{"formula": "SiClI3 adsorbed on Si-terminated TaSi2(10-12)", "xc": "detailed balance with unit sticking on rev-vdW-DF2", "remark": "this method missed its lab check on binding energies", "desorption rate constant at 200 °C, log10(k/s⁻¹)": 10.2, "desorption rate constant at 300 °C, log10(k/s⁻¹)": 11.3, "desorption rate constant at 400 °C, log10(k/s⁻¹)": 12.1}
{"formula": "beta-SiC", "case": "V_Si, 3C polytype, charge -1, spin 3/2, about Td symmetry, nucleus: Si with 4 C at 1.88 to 1.89 Å, 3.58 Å from the atom with the most spin, mean of 6 alike", "xc": "DD-PBE0 on HSE06 geometries", "spin density integrated over the atom's Voronoi cell [electrons]": 0.001}
{"formula": "a-HfO₂ (6.7 OH/nm²)", "case": "tetrakis(tert-butoxo)hafnium adsorbed on a full inhibitor layer of trimethoxy(propyl)silane (bound by Si(nPr)(OMe)3 + H* → SiC5H13O2* + CH4O; 2.5 per nm²), less one molecule per cell,, 1.19 nm² cell", "xc": "transition-state theory on HSE06-D3(BJ)//r²SCAN+rVV10", "remark": "not checked against measurements; crowded by its periodic images; one patch of a glass that a learned potential made; with estimated vibrations", "kB T² d ln k_des/dT for molecular desorption at 250 °C [eV]": 1.10, "log10 of the first-order rate constant for molecular desorption in s⁻¹ at 150 °C": 7.7, "log10 of the first-order rate constant for molecular desorption in s⁻¹ at 250 °C": 10.2, "log10 of the first-order rate constant for molecular desorption in s⁻¹ at 350 °C": 11.9}
{"formula": "gaseous bis(cyclopentadienyl)dimethyltitanium (TiCp2Me2)", "case": "C atom (bonded to 3 H and Ti; one of 2 alike), isolated molecule", "xc": "RPBE ΔSCF on r²SCAN+rVV10 geometries", "C 1s core ionization energy (vacuum-level reference, calibrated using one measured peak) [eV]": 288.31, "C 1s CLS relative to C coordinated to 4 H in an isolated CH₄ molecule [eV]": -2.53}
{"formula": "the gas-phase ion-pair formation e⁻ + Sc(OMe)3 → Sc(OMe)2⁺ + OCH3⁻ + e⁻", "xc": "ωB97M-V//ωB97X-D3(BJ)", "remark": "not checked against measurements", "thermochemical onset at 0 K [eV]": 9.05}
{"formula": "scission of surface-bound CNH into surface-bound NH and a carbon adatom on the Ni/Si termination of NiSi(111)", "xc": "RPBE//rev-vdW-DF2", "remark": "not checked against measurements; the surface itself rearranges", "ΔEr (each adsorbed species calculated separately) [eV]": -0.38}
{"formula": "α-cristobalite SiO₂(101) terminated by 4.9 non-geminal single silanol groups per nm²", "case": "reaction O-SiMe2(NMe2)* + iPrOH → O-SiMe2(OiPr)* + HNMe2 (co-reactant's ligand exchange; following O-H* + SiMe2(NMe2)2 → O-SiMe2(NMe2)* + HNMe2; the grafted Si is bonded to one O of the surface), 1.63 nm² cell", "xc": "RPBE//r²SCAN+rVV10", "remark": "r2SCAN+rVV10 missed its lab check on barriers; a higher saddle may lie on the way", "Ea from the adsorbed state [eV]": 1.67, "ETS − E(separated reactants) [eV]": 1.48, "backward barrier from the adsorbed products [eV]": 1.76}
{"formula": "perovskite-type RbTaO₃", "case": "stress-free, space group Amm2, pseudocubic axes a ≤ b ≤ c", "xc": "DFT-PBEsol", "remark": "not checked against measurements; functionals disagree on whether it's polar; the cell is polar, so this may be a frozen ferroelectric's response; its symmetry isn't settled; one mode may be slightly unstable; the soft mode is very sensitive to the pseudopotentials", "ionic contribution to the polarization based on formal charges [μC cm⁻²]": 12.2}